When rhombohedral La3Co7Pt2 (R-3m, no. 166) is calculated with r2SCAN, the magnetization M is 0.15 μB/atom.

We ran r2SCAN on Bi5Rh2O12 (C2/m) and found that its magnetization M is 0.00 μB/atom.

We ran r2SCAN on trigonal Ag2Cr2TiSe6 (P-31m, no. 162) and found that its magnetization M is 0.00 μB/atom.

When HfTa2Se4S2 (Pm) is calculated with r2SCAN+rVV10, the magnetization M is 0.00 μB/atom.

We ran r2SCAN on tetragonal V2MnRu3 (P4/mmm, no. 123) and found that its magnetization M is 0.00 μB/atom.

When tetragonal Tl2VBr5Cl (I4mm, no. 107) is calculated with r2SCAN+U+rVV10, the magnetization M is 0.00 μB/atom.

We ran r2SCAN on tetragonal VPd2Pt (P4/mmm, no. 123) and found that its magnetization M is 0.00 μB/atom.

We ran r2SCAN+U on monoclinic Cs2NiH4F10 (P21/c, no. 14) and found that its magnetization M is 0.00 μB/atom.

We ran r2SCAN on TaNi9Al2 (P4/mmm) and found that its magnetization M is 0.07 μB/atom.

We ran r2SCAN+U on rhombohedral Pb2CoTeO6 (R-3, no. 148) and found that its magnetization M is 0.00 μB/atom.

We ran r2SCAN on orthorhombic Y2CoP (Amm2, no. 38) and found that its magnetization M is 0.00 μB/atom.

We ran r2SCAN+U on trigonal K3NaNi2Cl9 (P-3m1, no. 164) and found that its magnetization M is 0.20 μB/atom.

When NaPu3Br8 (R-3m) is calculated with r2SCAN+rVV10, the magnetization M is 1.42 μB/atom.

When Rb2PbCuF6 (I4/m) is calculated with r2SCAN, the magnetization M is 0.00 μB/atom.

When rhombohedral K4PtAs2 (R-3m, no. 166) is calculated with r2SCAN+rVV10, the magnetization M is 0.00 μB/atom.

We ran r2SCAN+rVV10 on trigonal Y2N (P-3m1, no. 164) and found that its magnetization M is 0.00 μB/atom.